DFT results

[HSE] gallium monoarsenide, C interstitial, charge +1, spin 1/2, about C2v symmetry, nucleus: As with 1 C at 1.92 Å and 3 Ga at 2.46 to 2.61 Å, 1.92 Å from the atom with the most spin, mean of 2 alike (remark: the isotropic part lacks core polarization; in a test radical the isotropic part was over 25% off the all-electron value): principal ⁷⁵As hyperfine value (smallest in size) = -24.9 MHz, principal ⁷⁵As hyperfine value (middle in size) = -33.8 MHz, principal ⁷⁵As hyperfine value (largest in size) = -53.5 MHz
[GGA-PBEsol] Mo2N (fcc metal with ordered N in half of its octahedral holes)(001) / fcc Ir(111) junction, bottom-to-top order, 6:17 surface-cell match, maximum strain 1.6%, 4° twist between close-packed rows of successive crystals (remark: the same calculation in r2SCAN missed its lab check; an idealized interface; a lower structure may exist): work of adhesion (between the lower Mo2N and the upper Ir) = 3.84 J/m²
[r²SCAN ΔSCF on r²SCAN+rVV10 geometries] p(2×2)-O/Ir(111) (0.25 ML, fcc hollow), C atom (bonded to 3 H and Si; one of 3 alike) of intact adsorbed SiMe3Cl, surface coverage 0.98 nm⁻² (remark: not checked against measurements; at best metastable, as a reacted form is lower): initial-state part of the C 1s shift (relative to C bonded to 3 H and Si in gaseous SiMe3Cl, after adding the adsorbate-free surface's work function) = 1.11 eV
[PBEsol on HSE06 geometries] α-aluminium oxide, Fe dopant on an Al site, charge +2, spin 3/2, about C3 symmetry, nucleus: O with 1 Fe at 1.80 Å and 3 Al at 1.93 to 2.13 Å, 1.8 Å from the atom with the most spin, mean of 3 alike: isotropic ¹⁷O hyperfine coupling a = -3.56 MHz, axial ¹⁷O hyperfine coupling b (A∥ = a + 2b) = 5.92 MHz, quadrupole coupling eQVzz/h of ¹⁷O = -4.26 MHz, net spin on the atom (in its Voronoi cell) = 0.164 electrons
[PBEsol (partly with r²SCAN force constants) + T-matrix and Boltzmann transport] 3C-carborundum (space group F-43m), Mo dopant on a Si site, 1×10^20 uncharged defects per cm³, each with 2 unpaired electrons (remark: the same calculation in r2SCAN missed its lab check; leaves out scattering by the defect's spin or reorientation; may not be converged in the phonon mesh; from a small supercell, whose images affect the defect strongly): lattice thermal conductivity at 300 K (free paths limited by boundaries to 20 nm) = 30.1 W/(m K), lattice thermal conductivity at 300 K (free paths limited by boundaries to 100 nm) = 66.2 W/(m K), lattice thermal conductivity at 300 K (free paths limited by boundaries to 1000 nm) = 106 W/(m K)
[r²SCAN+rVV10] α-cristobalite SiO2(101) surface with 4.9 single silanol groups/nm², reaction O-SiH2(NEt2)* + NH2 → O-SiH2(NEtCHMe)* + NH3 (hydrogen abstraction by a radical; following O-H* + SiH2(NEt2)2 → O-SiH2(NEt2)* + HNEt2; the grafted Si is bonded to one O of the surface), lateral cell size 1.63 nm²: zero-point correction to the activation barrier (from the adsorbed state) = -0.08 eV, zero-point correction to the transition-state energy (relative to the separated reactants) = -0.03 eV, zero-point correction to the reaction energy (from the separated reactants to the separated products) = 0.03 eV
[HSE] one H2O inserted into the amorphous InGaZnO4 network as either an intact molecule or a pair of hydroxyls, at a site beside a void where it rests at charge 0 as two hydroxyls, with O bonded to Zn at 2.01 Å, Zn at 2.06 Å, In at 2.20 Å, and O bonded to Ga at 2.02 Å, In at 2.12 Å (remark: a learned potential made the glass; not checked against measurements, and a related check on crystals missed; one site in one model): energy as two hydroxyls less that as the whole molecule = -0.17 eV
[RPBE//rev-vdW-DF2] decomposition of surface-bound NH3 to surface-bound NH2 and H on Ru(10-15) with 8.9 coadsorbed O atoms per nm², lateral cell area: 1.35 nm² (remark: not checked against measurements; the layer rearranges into a higher form than its reference, and a lower one may exist; the search may have missed a lower arrangement of the layer): reaction energy (each species adsorbed separately) = 0.45 eV